Simulation summary

elpasolite Cs₂NaUCl₆ was studied in OFR2, where its maximum local spin moment equals 2.856 μB.
The (101) surface of MoSi2-type Au2Al in I4/mmm (6.2 Å film) was studied in SevenNet-l3i5 (machine-learned potential), where its specific surface energy equals 0.83 J/m².
The (100) surface plane of Sb5 Sc1 Y4 in I4/m (thickness t = 4.8 Å) was studied in HSE06, where its calculated direct band gap equals 0.763 eV.
Within EAM (force field), Al3 Ni1 Ta2 in P6₃/mmc (remark: doubtful: it relaxed to a cell whose proportions differ from the given one's by over 8%) is found to have a bulk modulus B of 123 GPa.
The (010) surface plane of Mg3 S1 Se2 in Cc (thickness t = 12.4 Å) was studied in HSE06, where its ionization potential equals 6.79 eV.
Within HSE06, the (100) surface plane of ordered GaP₀.₄Sb₀.₆ in Imm2 (thickness t = 4.1 Å) is found to have a specific surface energy of 0.46 J/m².
The (100) surface plane of As1 Cd4 I1 Se2 in I4̄2m (thickness t = 9.3 Å) was studied in PBEsol, where its ionization potential equals 5.12 eV.
Within PBEsol, tin replacing vanadium in F4 O1 V2 in P1̄ (1 out of 8) (remark: doubtful: it relaxed to a cell whose proportions differ from the given one's by over 8%) is found to have a net spin magnetisation per cell of 13 μB and a maximum local spin moment of 1.704 μB.
The (101̄0) surface plane of strontium phosphide in P3̄m1 (thickness t = 13.2 Å) was studied in PBEsol, where its E_vac − EF equals 3.52 eV.
Neutral interstitial yttrium in Cu2 Mg1 Y2 in P4/mbm (30-atom supercell, referenced to the pure elements) was studied in r²SCAN+D3(BJ)-ATM (remark: doubtful), where its ΔEf equals 1.86 eV.
Neutral interstitial barium in Ba4 O6 Pt1 in R3̄c (44-atom supercell, referenced to the pure elements) was studied in r2SCAN, where its ΔEf equals 2.74 eV.
Within PBEsol, Au6 Bi3 In2 Sb1 in Pm is found to have a calculated VBM–CBM gap of 0.00 eV.
Within PBEsol, chlorine replacing selenium (next to 3 Cu and 3 Hf) in Cu2 Hf1 Se3 in P1̄ (1 out of 12) is found to have an energy of substitution of 0.78 eV.
Cu substituting for Mg in bridgmanite (MgSiO3) in Pnma (1 in 8) was studied in HSE06, where its calculated widest band gap in the vicinity of the Fermi level equals 3.937 eV, its calculated energy separation between the highest filled and lowest empty states equals 3.352 eV, its net spin magnetisation per cell equals 1 μB and its maximum local spin moment equals 0.776 μB. As measured, undoped MgSiO3 (enstatite, Pbca) has a band gap of 8.8 eV (300 K, normal-incidence specular reflectance).
A two-dimensional crystal of ordered Sn₀.₅Ge₀.₅Te in Pmc2₁ (2 monolayers) was studied in r²SCAN+rVV10 (remark: doubtful: the cells may differ in a second way, such as a distortion that only some of them made, so their differences needn't come from the stated change), where its nearest-neighbor distance averaged over all atoms equals 2.832 Å, its thickness between the outermost atoms equals 9.299 Å and its average layer spacing d_avg equals 6.280 Å.
Within PBEsol, a neutral Cl vacancy (2-fold site) in a sheet of AgAuCl4 (36-atom cell) is found to have a net spin magnetisation per cell of 1 μB and a maximum local spin moment of 0.312 μB.
Within r2SCAN, iodine replacing selenium (3-fold site) in a sheet of Bi2 Sb2 Se3 Te3 (1 out of 6) is found to have an energy of substitution of 0.17 eV.
Bismuth replacing tellurium in ordered ZnSe₀.₇₅Te₀.₂₅ in Amm2 (1 out of 4) was studied in r2SCAN (remark: doubtful), where its calculated widest band gap in the vicinity of the Fermi level equals 0.401 eV.
Within LDA, a neutral sulfur vacancy (site 3 of 8) in Cd3 Hg4 S8 Zn1 in Pm (32-atom supercell, referenced to the pure elements) (remark: doubtful: it includes the strain energy of another functional's geometry) is found to have a ΔEf of 2.66 eV.
Within OFR2, silicon replacing phosphorus (next to 4 Ga) in Al2 Ga4 N3 P3 in P2 (1 out of 6) is found to have a calculated energy separation between the highest filled and lowest empty states of 0.000 eV.
Within HSE06, Sn substituting for Bi in Pd3Bi2MnO8 in P-1 (1 in 4) (remark: doubtful: it includes the strain energy of another functional's geometry) is found to have an energy of substitution of 0.53 eV.
Within r²SCAN+rVV10, the (110) surface plane of Ag1 Ba1 Se3 Y1 in Cmcm (thickness t = 8.1 Å) is found to have a specific surface energy of 0.76 J/m².
Within HSE12, the (010) surface plane of Cu2 Ni1 Sn4 in C2/m (thickness t = 10.3 Å) is found to have a DOS within ~0.2 eV of EF of 0.277 states/eV per atom.
Within r²SCAN+SOC, the (100) surface of KRh2As2 in I4/mmm (7.9 Å film) (remark: doubtful: it includes the strain energy of another functional's geometry) is found to have a specific surface energy of 1.01 J/m².
Within r2SCAN, the (100) surface plane of Ga1 N1 Sr1 in P4/nmm (thickness t = 13.2 Å) is found to have a DOS within ~0.2 eV of EF of 0.140 states/eV per atom.
Within r2SCAN, the (001) surface plane of Ba1 Ni1 Sb1 in P2₁3 (thickness t = 6.8 Å) is found to have a nearest-neighbor distance averaged over all atoms of 2.592 Å, a slab thickness between the outermost nuclei of 5.081 Å and a shortest interatomic distance of 2.399 Å.
Within MS-PBEl, O2 Zr3 in R3̄c is found to have a DOS within ~0.2 eV of EF of 0.207 states/eV per atom.
Within LDA (VWN), a two-dimensional crystal of silicon diselenide in P4̄m2 (2 monolayers) is found to have a calculated direct band gap of 1.161 eV.
Within r2SCAN, neutral interstitial selenium in Ac2 Mn1 O2 Se2 in P1̄ (28-atom supercell) is found to have a net spin magnetisation per cell of 0.000 μB and a maximum local spin moment of 4.136 μB.
Within vdW-DF3-opt2, a two-dimensional crystal of Pt1 Se6 Sn2 in R3̄ (number of layers: 1) is found to have an electron band mass of 0.64 mₑ.
Within PBEsol, Ni3 Pd5 in P4/mmm is found to have a cell parameter a of 2.694 Å and a unit-cell edge length c of 14.46 Å.
Sb substituting for Ti in TiSnSe4 in P-3m1 (1 in 6) was studied in rVV10, where its DOS within ~0.4 eV of EF equals 0.334 states/eV per atom.